Calculated properties

Crystal, System, Theory, Remark, Result
"SiOₓ (amorphous, x = 1.75, cell formula Si40O70)", "one NH3 molecule, at one cell's bottleneck, in a ring of 10 Si and 9 O atoms, centred 1.86 Å from the nearest atom of the undisturbed glass, closest contact H to O 2.09 Å, at the transition state", r²SCAN+rVV10, the glass is a bond-switching model; a lower path may be missing, net AIM charge on the molecule 0.07 e; longest intramolecular bond length 1.022 Å; maximum displacement magnitude among the glass matrix atoms 0.68 Å; strain energy of the glass network 1.40 eV
"BSG (Si30B8O72, B:Si = 4:15)", "one H2O molecule, at one cell's bottleneck, in a ring of 8 Si, 2 B and 10 O atoms, centred 2.21 Å from the nearest atom of the undisturbed glass, closest contact H to O 1.86 Å, at the transition state", r²SCAN+rVV10, the glass is a bond-switching model; a lower path may be missing, net AIM charge on the molecule 0.00 e; longest intramolecular bond length 0.965 Å; maximum displacement magnitude among the glass matrix atoms 0.67 Å; strain energy of the glass network 0.47 eV
amorphous ZnSnO3, "one H2 molecule, at one cell's lowest site, centred 2.32 Å from the nearest atom of the undisturbed glass, closest contact H to O 2.23 Å, at rest", r²SCAN+rVV10, "a learned potential made the glass; for the intact gas, which may also react with the glass", net AIM charge on the molecule 0.00 e; intramolecular bond length 0.749 Å; maximum displacement magnitude among the glass matrix atoms 0.17 Å; strain energy of the glass network 0.07 eV
vitreous GeSe, "one H2 molecule, static geometry at the minimum-energy site of one simulation cell, centre 2.91 Å from the closest atom of the guest-free glass, closest contact H···Se = 2.75 Å", r²SCAN+rVV10, a learned potential made the glass, net AIM charge on the molecule -0.03 e; intramolecular bond length 0.749 Å; maximum displacement magnitude among the glass matrix atoms 0.28 Å; strain energy of the glass network 0.03 eV
vitreous MgSiO3, "one N2 molecule, at the top of the barrier in one periodic cell's bottleneck, closest contact 2.15 Å between N of the gas and Mg of the glass, opening centred 1.22 Å from the nearest atom of the undisturbed structure", r²SCAN+rVV10, a learned potential made the glass; bonds of the glass change; counted from a lower form of the glass, net AIM charge on the molecule -0.25 e; intramolecular bond length 1.120 Å; maximum displacement magnitude among the glass matrix atoms 1.26 Å; strain energy of the glass network 1.38 eV
vitreous CaMgSi2O6, "one N2 molecule, at one cell's bottleneck, in a ring of 2 Ca, 1 Mg, 4 Si and 7 O atoms, centred 2.17 Å from the nearest atom of the undisturbed glass, closest contact N to O 2.43 Å, at the transition state", r²SCAN+rVV10, a learned potential made the glass; bonds of the glass change, net AIM charge on the molecule -0.07 e; intramolecular bond length 1.116 Å; maximum displacement magnitude among the glass matrix atoms 2.03 Å; strain energy of the glass network 0.94 eV; deformation energy E_def remaining after guest removal 0.35 eV
vitreous GeS2, "one CH4 molecule, at the top of the barrier in one periodic cell's bottleneck, closest contact 2.37 Å between H of the gas and S of the glass, opening centred 2.38 Å from the nearest atom of the undisturbed structure", r²SCAN+rVV10, "a learned potential made the glass; the top is approximate, as no saddle converged", net AIM charge on the molecule -0.02 e; longest intramolecular bond length 1.091 Å; maximum displacement magnitude among the glass matrix atoms 0.69 Å; strain energy of the glass network 0.49 eV
vitreous As2Se3, "one H2O molecule, at the top of the barrier in one periodic cell's bottleneck, closest contact 2.32 Å between H of the gas and Se of the glass, opening centred 1.99 Å from the nearest atom of the undisturbed structure", r²SCAN+rVV10, "a learned potential made the glass; one of the path's saddles is unconfirmed, so the barrier may be too low; a lower path may be missing", net AIM charge on the molecule -0.06 e; longest intramolecular bond length 0.975 Å; maximum displacement magnitude among the glass matrix atoms 1.42 Å; strain energy of the glass network 0.69 eV
vitreous TiSi2O6, "one N2 molecule, at one cell's bottleneck, in a ring of 3 Ti, 3 Si and 6 O atoms, centred 2.08 Å from the nearest atom of the undisturbed glass, closest contact N to O 2.59 Å, at the transition state", r²SCAN+rVV10, a learned potential made the glass, net AIM charge on the molecule -0.04 e; intramolecular bond length 1.112 Å; maximum displacement magnitude among the glass matrix atoms 0.52 Å; strain energy of the glass network 0.49 eV
vitreous Y2Si2O7, "one H2O molecule, static geometry at the minimum-energy site of one simulation cell, centre 2.55 Å from the closest atom of the guest-free glass, closest contact H···O = 1.66 Å", r²SCAN+rVV10, "a learned potential made the glass; for the intact gas, which may also react with the glass", net AIM charge on the molecule -0.03 e; longest intramolecular bond length 0.999 Å; maximum displacement magnitude among the glass matrix atoms 0.15 Å; strain energy of the glass network 0.36 eV
vitreous Sc2O3, "one triplet O2 molecule, static geometry at the minimum-energy site of one simulation cell, centre 2.32 Å from the closest atom of the guest-free glass, closest contact O···Sc = 2.38 Å", r²SCAN+rVV10, "a learned potential made the glass; the search can miss sites where the gas takes an electron or reacts; the gas is partly an ion, which semilocal DFT favours; some of the gas's spin passes to the glass", net AIM charge on the molecule -0.40 e; molecular spin moment ratio μ_mol/μ_free 0.79; intramolecular bond length 1.265 Å; maximum displacement magnitude among the glass matrix atoms 0.16 Å; strain energy of the glass network 0.25 eV